* BiSbSe₃ in R3m, 2D form, 3-layer: PBE+D3(BJ) cleavage energy E_cl 0.42 J/m^2
* Ga₃In₃Se₅Te in Cm, 2D form, 1-layer: r2SCAN+D3(BJ) cleavage energy E_cl 0.26 J/m^2
* graphite (C) in P63/mmc, sheet, 4 layers: rev-vdW-DF2 cleavage energy E_cl 0.41 J/m^2
* 3R-molybdenum disulfide in R3m, 2D form, 5-layer: PBE+D3(BJ) cleavage energy E_cl 0.56 J/m^2
* CdI2-type H₂ZnO₂, 2D form, 4-layer: r2SCAN+D3(BJ)-ATM cleavage energy E_cl 0.57 J/m^2
* t-barium tetrafluorostannate, 2D form, 2-layer: PET-MAD-S 1.6+D3(BJ) (machine-learned potential) cleavage energy E_cl 0.31 J/m^2
* HPbOCl in C2/m, sheet, 2 layers: rev-vdW-DF2 cleavage energy E_cl 0.45 J/m^2
* In₂SeS in P3̄m1, 2D form, 1-layer: MACE-MPA-0+D3(BJ) (machine-learned potential) cleavage energy E_cl 0.30 J/m^2
* Ga₄In₂Se₃S₃ in Cm, 2D form, 1-layer: r2SCAN+D3(BJ) cleavage energy E_cl 0.26 J/m^2
* SnGeS₂ in P2₁/m, 2D form, 1-layer: rev-vdW-DF2 (remark: doubtful) cleavage energy E_cl 0.50 J/m^2
* platinum disulfide in P3̄m1, 2D form, 1-layer: PET-MAD-S 1.6+D3(BJ) (machine-learned potential) cleavage energy E_cl 0.50 J/m^2
* InSbSeTe2 in R3m, sheet, 3 layers: r2SCAN+D3(BJ) cleavage energy E_cl 0.38 J/m^2
* Sn₃NbS₈ in P3̄m1, 2D form, 1-layer: vdW-DF-C09 cleavage energy E_cl 0.47 J/m^2
* ε-InSe in P-6m2, sheet, 1 layer: PBE+D3(BJ) cleavage energy E_cl 0.31 J/m^2
* PtHfS₂Te₂ in Pm, 2D form, 1-layer: rev-vdW-DF2 cleavage energy E_cl 0.45 J/m^2
* boron arsenide in P6₃/mmc, 2D form, 5-layer: rev-vdW-DF2 (remark: doubtful: differences from other cells or methods may come from unequal k-meshes, smearings or other settings) cleavage energy E_cl 0.30 J/m^2